Formula	Space group	System	Functional	Remark	Result	experiment
A-type La₂O₃	-	-	r²SCAN	-	density 6.606 g/cm³; mean distance to the nearest neighbour 2.435 Å; lattice constant a 3.931 Å; lattice constant c 6.120 Å; shortest distance from La to another atom 2.363 Å	density = 6.58 g/cm³, a = 3.94, c = 6.13 Å (hexagonal)
hcp Li	P6₃/mmc	[11-20]–[1-100] shear strain: +5.4%	PBE+D3	-	lowest optical phonon at the zone centre (negative if imaginary) 110.8 cm⁻¹	-
corundum-type V₂O₃	R-3c	spin-polarized, FM	r²SCAN	-	density of states within about 0.4 eV of the Fermi level 0.500 states/eV per atom; spin polarisation near the Fermi level 88.58 %; largest spin moment on one atom 1.883 μB	V2O3 (R-3c): ordered moment = 1.2 μB (for V)
ordered W₀.₇₅Mo₀.₂₅O₃	P4/mmm	-	PBEsol	doubtful: the gap is so narrow that the bands may be inverted	mean electron effective mass 0.21 m_e	-
CsAuBr₂Cl	Cm	under 2 GPa pressure	SevenNet-l3i5 (machine-learned potential)	doubtful	volume 31.5 Å³/atom	-
ordered In₀.₈Al₀.₂P₀.₂As₀.₈	I4mm	-	PET-OMAD-S (machine-learned potential)	-	shear modulus (Hill average) 28.61 GPa; Young's modulus (Hill average) 74.97 GPa; elastic constant C11 107.8 GPa; elastic constant C12 74.48 GPa; elastic constant C13 29.53 GPa; elastic constant C33 115.4 GPa	-
In₃GaN₃As	Pm	-1.2% uniaxial deformation along [100]	r²SCAN	-	density of states within about 0.2 eV of the Fermi level 0.099 states/eV per atom; energy relative to the unstrained cell 1.454 meV/atom; uniaxial stress, positive in tension -2.148 GPa	-
Be₃HgO₄	Amm2	-	PBE	-	formation energy -1.84 eV/atom	-